Calculations on silver replacing copper in CuNi4La (F-43m) (1 in 4) with r²SCAN yield a DOS near EF (about ±0.4 eV) of 0.967 states/eV per atom.
Calculations on a neutral ruthenium vacancy (next to 6 Ru, 1 Sc and 7 Sn) in Sn2Ru3Sc (P-3m1) (36-atom cell) with r²SCAN-L (remark: doubtful) yield a DOS near EF (about ±0.4 eV) of 0.401 states/eV per atom.
With PBEsol, we obtain for cerium replacing lanthanum in Ni2La2GeAs (P-6m2) (1 in 8) a DOS near EF (about ±0.4 eV) of 0.959 states/eV per atom.
With r²SCAN, we obtain for PtGaSi (P4/nmm) a DOS near EF (about ±0.4 eV) of 0.305 states/eV per atom.
Calculations on platinum replacing gold in Bi2AuY (C2/m) (1 in 8) with AM05 yield a DOS near EF (about ±0.4 eV) of 0.462 states/eV per atom.
With r²SCAN, we obtain for tin replacing bismuth in BiNb5 (C2/m) (1 in 4) a DOS near EF (about ±0.4 eV) of 0.773 states/eV per atom.
Calculations on cadmium replacing tin in SnCoTi (Pnma) (1 in 8) with PBEsol (remark: doubtful: the average over energy may be far from the value at the Fermi level itself, and can even change the other way) yield a DOS near EF (about ±0.4 eV) of 0.591 states/eV per atom.
With r²SCAN+SOC, we obtain for Al4CuAg3La2 (P-4m2) a DOS near EF (about ±0.4 eV) of 0.587 states/eV per atom.